Simulation summary

According to RPBE, Pt 5-atom cluster supported on TiN(111) with a complete NH layer occupying the next layer of N sites (most stable cluster geometry obtained, surface reaction not included) (remark: the same calculation in r2SCAN+rVV10 missed its lab check; a larger cell may hold a lower, longer shape; rests on an intact structure that is metastable against reacting with the surface; an idealized termination) has an Eb/n relative to isolated adatoms (positive = attractive) of 1.57 eV, a ΔE for detaching one adatom to infinite separation on the surface of 2.69 eV, an energy per atom above the bulk-metal reference of 1.82 eV, an average energy per atom needed to remove all atoms of the cluster from the surface to vacuum as free atoms of 3.01 eV and an E_3 + E_2 − EN (adsorbed clusters, N the total number of atoms) of 2.24 eV.